First-principles data

* single Re atom adsorbed on clean AlN(101̄0), no reaction with the surface: HSE06+D3(BJ)//r2SCAN+rVV10 (remark: the same calculation in r2SCAN+rVV10 missed its lab check) energy released on adsorbing a free atom from vacuum (positive if exothermic) 2.59 eV
* single Mg atom adsorbed on clean GaN(101̄0), no reaction with the surface: rev-vdW-DF2 (remark: the same calculation in r2SCAN+rVV10 missed its lab check; the intact adatom is only metastable) energy released on adsorbing a free atom from vacuum (positive if exothermic) 1.62 eV
* a single Co adatom on β-Si3N4(0001) with 6.0 Si-H and 6.0 NH per nm², including any reaction with the surface: rev-vdW-DF2 (remark: the same calculation in r2SCAN+rVV10 missed its lab check; it reacts with the surface, and a lower structure may well be missing) energy released on adsorbing a free atom from vacuum (positive if exothermic) 2.11 eV
* single Mg adatom on the adsorbate-free W-terminated WC(0001) face, no reaction with the surface: r2SCAN+rVV10 (remark: this method missed its lab check) energy released on adsorbing a free atom from vacuum (positive if exothermic) 1.98 eV
* isolated Ta atom on a single MoSe₂ layer, no reaction with the surface: rev-vdW-DF2 (remark: the same calculation in r2SCAN+rVV10 missed its lab check; rests on an intact structure that is metastable against reacting with the surface) energy released on adsorbing a free atom from vacuum (positive if exothermic) 2.33 eV
* single Rh adatom on α-cristobalite SiO2(101) with 4.9 NH2 per nm², no reaction with the surface: DFT (PBEsol) (remark: the same calculation in r2SCAN+rVV10 missed its lab check; the surface is metastable, as it has a lower form) energy released on adsorbing a free atom from vacuum (positive if exothermic) 2.98 eV
* isolated Nb atom adsorbed on α-Al₂O₃(0001) bearing 15.3 μ-OH groups per nm², no reaction with the surface: r2SCAN+rVV10 (remark: this method missed its lab check; rests on an intact structure that is metastable against reacting with the surface) energy released on adsorbing a free atom from vacuum (positive if exothermic) 1.46 eV
* Bi monomer on Rh(111), no reaction with the surface: r2SCAN+rVV10 (remark: this method missed its lab check; the slab's magnetism may be an artefact) energy released on adsorbing a free atom from vacuum (positive if exothermic) 4.34 eV
* individual antimony adatom on the surface of monolayer 1T-PtSe₂, no reaction with the surface: r2SCAN+rVV10 (remark: this method missed its lab check; the intact adatom is only metastable) energy released on adsorbing a free atom from vacuum (positive if exothermic) 0.62 eV
* Ir monomer on Al(111), incl. any reaction with the surface: DFT (PBEsol) (remark: the same calculation in r2SCAN+rVV10 missed its lab check; it reacts with the surface, and a lower structure may well be missing) energy released on adsorbing a free atom from vacuum (positive if exothermic) 9.41 eV
* single Mo atom adsorbed on the H-passivated Si(100)-2×1 surface with one H per dimer atom, incl. any reaction with the surface: HSE06+D3(BJ)//r2SCAN+rVV10 (remark: the same calculation in r2SCAN+rVV10 missed its lab check; an atom lies within the surface; it reacts with the surface, and a lower structure may well be missing) energy released on adsorbing a free atom from vacuum (positive if exothermic) 3.46 eV
* a single Zn adatom on bare GaAs(110), unreacted with the surface: HSE06+D3(BJ)//r2SCAN+rVV10 (remark: the same calculation in r2SCAN+rVV10 missed its lab check) energy released on adsorbing a free atom from vacuum (positive if exothermic) 0.98 eV